Calculated properties

compound, space group, system, measured, functional, computed band gap [eV]
ordered Ge₂.₅Sn₀.₅N₄, "Pm, #6", -, -, GGA-PBE, 1.1
β-Li3PO4, Pmn21, at 3 GPa, "Li3PO4 (γ, Pnma) at ambient pressure: band gap 8.0 eV (single crystal)", HSE, 8.2